{"formula": "1T-TiTe2", "sg": "P-3m1, No. 164", "xc": "PBE+D3(BJ)", "DOS within ~0.2 eV of EF [states/eV per atom]": 0.474, "mean magnitude of the group velocity on the Fermi surface [10⁵ m/s]": 4.586, "ħω_p (directional average) [eV]": 3.478, "basal-plane Drude plasma energy ħω_p [eV]": 3.941, "directionally averaged resistivity–mean free path product [10⁻¹⁶ Ω m²]": 20.48, "ρ0λ within the basal plane [10⁻¹⁶ Ω m²]": 15.94}
{"formula": "monoclinic La2Si2O7", "sg": "P21/m, No. 11", "case": "(001) in-plane biaxial strain of +0.5%", "xc": "DFT (r2SCAN)", "remark": "doubtful: two programs disagree under PBEsol", "me* [m₀]": 0.90}
{"formula": "orthorhombic MoCr2Si6", "sg": "C222, No. 21", "xc": "hybrid DFT (HSE06)", "computed lowest direct bandgap [eV]": 1.201}
{"formula": "rhombohedral InGa2Al2N5", "sg": "R3m, No. 160", "case": "(11-20) in-plane biaxial strain of -0.8%", "xc": "WC", "computed Eg [eV]": 1.1}
{"formula": "hexagonal HfNi3B4", "sg": "P63/m, No. 176", "xc": "DFT-PBE", "V/N [A^3/atom]": 9}
{"formula": "trigonal HfTi4MnNi6", "sg": "P-3m1, No. 164", "xc": "DFT-PBE", "V/N [A^3/atom]": 14}
{"formula": "orthorhombic Ni2PAs", "sg": "Amm2, No. 38", "case": "[010] axis strained uniaxially by +1.5%", "xc": "DFT-PBEsol", "V/N [A^3/atom]": 13}
{"formula": "tetragonal NaPb3", "sg": "P4/mmm, No. 123", "case": "(110) in-plane biaxial strain of -1.5%", "xc": "SevenNet-0 (machine-learned potential)", "remark": "doubtful", "elastic strain energy [meV/atom]": 1.684, "average in-plane normal stress (+ tensile, − compressive) [GPa]": -0.593}
{"formula": "rhombohedral CuCrS2", "sg": "R3m, No. 160", "xc": "DFT (r2SCAN)", "net magnetic moment μ [μB per atom]": 0.8}
{"formula": "AlPO4", "sg": "I-4", "case": "-1.5% biaxial strain in the (001) plane", "xc": "GLLB-SC", "remark": "doubtful", "hole effective mass mh* harmonically averaged over directions [m₀]": 7.389}
{"formula": "In3GaP4", "sg": "R3m", "case": "-1.5% uniaxial strain along [0001]", "xc": "DFT-PBEsol", "unit-cell parameter a [Å]": 4.094, "unit cell dimension c [Å]": 39.47, "calculated density [g/cc]": 4.678, "nearest-neighbor distance averaged over all atoms [Å]": 2.464, "shortest P–neighbor distance in the first coordination shell [Å]": 2.339, "longest P bond length in the first coordination shell [Å]": 2.532}
{"formula": "tetragonal Sn2GeC", "sg": "P-4m2, No. 115", "xc": "vdW-DF2", "elastic stiffness constant C13 [GPa]": 29.39, "elastic stiffness constant C33 [GPa]": 67.34, "elastic stiffness constant C44 [GPa]": 34.82, "ν (Hill average)": 0.252, "Vickers hardness (empirical model) [GPa]": 3.986, "vL (polycrystal) [km s⁻¹]": 3.926}
{"formula": "NiAs-type NiTe", "xc": "DFT-PBE", "mean magnitude of the group velocity on the Fermi surface [10⁵ m/s]": 4.992}
{"formula": "monoclinic La4Ga2N5", "sg": "C2/m, No. 12", "xc": "PET-OMat-S (machine-learned potential)", "remark": "without LO-TO splitting", "top zone-centre optical mode [cm-1]": 672}
{"formula": "rhombohedral NaLiNb2O6", "sg": "R3, No. 146", "case": "(0001) in-plane biaxial strain of -1.6%", "xc": "DFT-PBE", "computed Eg [eV]": 4.1}
{"formula": "CoMn", "sg": "R-3m", "case": "+2.4% shear strain between [11-20] and [0001]", "xc": "revPBE", "computed Eg [eV]": 0.0}